DFT results

| compound | symmetry | system | theory | remark | result |
|---|---|---|---|---|---|
| HZO (HfZrO4) | Pc, monoclinic | W atom occupying a Hf lattice site, polar orthorhombic phase, Hf and Zr in alternate (001) planes, charge -2, spin 1, about C1 symmetry, nucleus: O with 1 Hf at 2.10 Å, 1 W at 2.10 Å and 2 Zr at 2.14 to 2.20 Å, 2.1 Å from the atom with the most spin | r2SCAN on HSE06 geometries | this charge is never the stable one; in a test radical the isotropic part was over 25% off the all-electron value | ¹⁷O isotropic hyperfine coupling constant -1.46 MHz; ¹⁷O dipolar hyperfine coupling T (A∥ = a_iso + 2T) 1.92 MHz |
| rutile titanium dioxide | - | Os atom occupying a Ti lattice site, charge -1, spin 1/2, about C2h symmetry, nucleus: O with 2 Ti at 1.89 to 1.95 Å and 1 Os at 2.02 Å, 2.02 Å from the atom with the most spin, mean of 2 alike | r2SCAN on HSE06 geometries | in a test radical the isotropic part was over 25% off the all-electron value | ¹⁷O isotropic hyperfine coupling constant -6.26 MHz; ¹⁷O dipolar hyperfine coupling T (A∥ = a_iso + 2T) -6.70 MHz |
| beta-gallium oxide | - | Si–Zn defect pair (Si_Ga–Zn_Ga), charge +1, spin 1/2, on the Ga site with 4 O at a mean 1.84 Å and the Ga site with 4 O at a mean 1.84 Å, about C1 symmetry, nucleus: O with 2 Ga at 1.91 to 2.03 Å and 1 Zn at 2.02 Å, with the most spin | r2SCAN on HSE06 geometries | in a test radical the isotropic part was over 25% off the all-electron value | ¹⁷O isotropic hyperfine coupling constant -96.4 MHz; ¹⁷O dipolar hyperfine coupling T (A∥ = a_iso + 2T) -98.6 MHz |
| sapphire (alumina) | - | Ni atom occupying an Al lattice site, charge 0, spin 1/2, about C1 symmetry, nucleus: O with 1 Ni at 1.87 Å and 3 Al at 1.87 to 2.00 Å, 1.87 Å from the atom with the most spin | r2SCAN on HSE06 geometries | in a test radical the isotropic part was over 25% off the all-electron value | ¹⁷O isotropic hyperfine coupling constant 2.65 MHz; ¹⁷O dipolar hyperfine coupling T (A∥ = a_iso + 2T) 5.41 MHz |
| baddeleyite-type hafnium oxide | - | Mg–N defect pair (Mg_Hf–N_O), charge 0, spin 1/2, on the O site with 3 Hf at a mean 2.08 Å, about C1 symmetry, nucleus: O with 3 Hf at 2.03 to 2.12 Å, 2.63 Å from the atom with the most spin | r2SCAN on HSE06 geometries | in a test radical the isotropic part was over 25% off the all-electron value | ¹⁷O isotropic hyperfine coupling constant -16.5 MHz; ¹⁷O dipolar hyperfine coupling T (A∥ = a_iso + 2T) -7.14 MHz |
| rock salt magnesium oxide | - | Ga–vacancy defect pair (Ga_Mg–V_Mg), charge +2, spin 3/2, about C2v symmetry, nucleus: O with 6 Mg at 2.07 to 2.16 Å, 2.93 Å from the atom with the most spin, mean of 4 alike | DD-PBE0 on HSE06 geometries | - | ¹⁷O isotropic hyperfine coupling constant -0.96 MHz; ¹⁷O dipolar hyperfine coupling T (A∥ = a_iso + 2T) -1.62 MHz; quadrupolar coupling constant χ of oxygen-17 -0.69 MHz; N↑ − N↓ in the atom's Voronoi cell 0.025 electrons |
| rutile tin dioxide | - | vanadium atom occupying a Sn lattice site, charge 0, spin 1/2, about D2h symmetry, nucleus: O with 3 Sn at 2.05 to 2.06 Å, 3.63 Å from the atom with the most spin, mean of 4 alike | r2SCAN on HSE06 geometries | in a test radical the isotropic part was over 25% off the all-electron value | ¹⁷O isotropic hyperfine coupling constant -0.80 MHz; ¹⁷O dipolar hyperfine coupling T (A∥ = a_iso + 2T) -0.17 MHz |
| wurtzite zinc oxide | P63mc, hexagonal | Mo atom occupying a Zn lattice site, charge +2, spin 1, about C3v symmetry, nucleus: O with 4 Zn at 1.92 to 1.99 Å, 4.35 Å from the atom with the most spin, mean of 6 alike | PBEsol on HSE06 geometries | - | ¹⁷O isotropic hyperfine coupling constant -2.19 MHz; ¹⁷O dipolar hyperfine coupling T (A∥ = a_iso + 2T) -0.30 MHz; quadrupolar coupling constant χ of oxygen-17 -0.55 MHz; N↑ − N↓ in the atom's Voronoi cell 0.003 electrons |
| cubic yttrium oxide | - | F–Ge defect pair (F_O–Ge_Y), charge -1, spin 1/2, on the Y site with 6 O at a mean 2.28 Å, about C1 symmetry, nucleus: O with 1 Ge at 1.92 Å and 3 Y at 2.26 to 2.42 Å, 1.92 Å from the atom with the most spin | r2SCAN on HSE06 geometries | in a test radical the isotropic part was over 25% off the all-electron value | ¹⁷O isotropic hyperfine coupling constant -10.9 MHz; ¹⁷O dipolar hyperfine coupling T (A∥ = a_iso + 2T) -7.00 MHz |
| bixbyite indium oxide | Ia-3, cubic | Hf–F defect pair (Hf_In–F_i), charge +1, spin 1/2, on the In site with 6 O at a mean 2.19 Å, about C1 symmetry, nucleus: O with 1 Hf at 2.12 Å, 2 In at 2.13 to 2.34 Å and 1 F at 2.23 Å, with the most spin | DFT-HSE06 | a lower, rearranged state exists | ¹⁷O isotropic hyperfine coupling constant -53.9 MHz; ¹⁷O dipolar hyperfine coupling T (A∥ = a_iso + 2T) -127 MHz; quadrupolar coupling constant χ of oxygen-17 -12.9 MHz; asymmetry parameter of the electric-field-gradient (EFG) tensor 0.14; N↑ − N↓ in the atom's Voronoi cell 0.836 electrons; site-projected net spin of s character (PAW sphere) 0.013 electrons |
| zirconium silicate (ZrSiO4) | I41/amd, tetragonal | Al–Al defect pair (Al_Si–Al_Si), charge -1, spin 1/2, about Cs symmetry, nucleus: O with 1 Al at 1.73 Å and 2 Zr at 2.05 to 2.20 Å, 2.78 Å from the atom with the most spin, mean of 2 alike | r2SCAN on HSE06 geometries | this charge is never the stable one; in a test radical the isotropic part was over 25% off the all-electron value | ¹⁷O isotropic hyperfine coupling constant -7.92 MHz; ¹⁷O dipolar hyperfine coupling T (A∥ = a_iso + 2T) -9.98 MHz |
| monoclinic ZrO2 | P21/c | Hf on Zr's site next to Ti on Zr's site, charge -1, spin 1/2, about C1 symmetry, nucleus: O with 3 Zr at 2.14 to 2.25 Å and 1 Ti at 2.20 Å, 2.2 Å from the atom with the most spin | r2SCAN on HSE06 geometries | in a test radical the isotropic part was over 25% off the all-electron value | ¹⁷O isotropic hyperfine coupling constant 1.07 MHz; ¹⁷O dipolar hyperfine coupling T (A∥ = a_iso + 2T) -1.49 MHz |
| antiferrodistortive strontium titanate | - | Ir atom occupying a Ti lattice site, charge +1, spin 1, about C1 symmetry, nucleus: O with 1 Ti at 1.94 Å, 1 Ir at 1.98 Å and 2 Sr at 2.68 to 2.69 Å, 1.98 Å from the atom with the most spin | DFT-HSE06 | some of the distortion may be the host's own | ¹⁷O isotropic hyperfine coupling constant -0.90 MHz; ¹⁷O dipolar hyperfine coupling T (A∥ = a_iso + 2T) -4.01 MHz; quadrupolar coupling constant χ of oxygen-17 -5.61 MHz; asymmetry parameter of the electric-field-gradient (EFG) tensor 0.23; N↑ − N↓ in the atom's Voronoi cell 0.045 electrons; PAW-sphere p spin population of the atom 0.030 electrons |
| α-quartz GeO2 | P3121 | vacancy of Ge next to a vacancy of O, charge +1, spin 1/2, about C1 symmetry, nucleus: O with 2 Ge at 1.74 to 1.75 Å, 2.87 Å from the atom with the most spin | r2SCAN on HSE06 geometries | in a test radical the isotropic part was over 25% off the all-electron value | ¹⁷O isotropic hyperfine coupling constant -13.9 MHz; ¹⁷O dipolar hyperfine coupling T (A∥ = a_iso + 2T) -3.44 MHz |
| hafnon (hafnium silicate) | - | B–H defect pair (B_Si–H_i), charge -1, spin 1/2, about C1 symmetry, nucleus: O with 1 Si at 1.65 Å and 2 Hf at 2.08 to 2.26 Å, 2.79 Å from the atom with the most spin | DD-PBE0 on HSE06 geometries | this charge is never the stable one | ¹⁷O isotropic hyperfine coupling constant -46.6 MHz; ¹⁷O dipolar hyperfine coupling T (A∥ = a_iso + 2T) -7.34 MHz; quadrupolar coupling constant χ of oxygen-17 3.07 MHz; N↑ − N↓ in the atom's Voronoi cell 0.054 electrons |
| hexagonal lanthanum oxide | - | Bi atom occupying a La lattice site, charge +1, spin 1/2, about C3v symmetry, nucleus: O with 5 La at 2.53 to 2.77 Å, 3.15 Å from the atom with the most spin, mean of 3 alike | PBEsol on HSE06 geometries | this charge is never the stable one | ¹⁷O isotropic hyperfine coupling constant -6.59 MHz; ¹⁷O dipolar hyperfine coupling T (A∥ = a_iso + 2T) -11.7 MHz; quadrupolar coupling constant χ of oxygen-17 -1.31 MHz; N↑ − N↓ in the atom's Voronoi cell 0.082 electrons |
| α-quartz silica | P3221, trigonal | Ge–S defect pair (Ge_Si–S_O), charge +1, spin 1/2, about C1 symmetry, nucleus: O with 1 Si at 1.63 Å and 1 Ge at 1.72 Å, 3.0 Å from the atom with the most spin | DFT-HSE06 | - | ¹⁷O isotropic hyperfine coupling constant -5.30 MHz; ¹⁷O dipolar hyperfine coupling T (A∥ = a_iso + 2T) -4.42 MHz; quadrupolar coupling constant χ of oxygen-17 -6.61 MHz; asymmetry parameter of the electric-field-gradient (EFG) tensor 0.31; N↑ − N↓ in the atom's Voronoi cell 0.024 electrons; site-projected net spin of s character (PAW sphere) 0.001 electrons |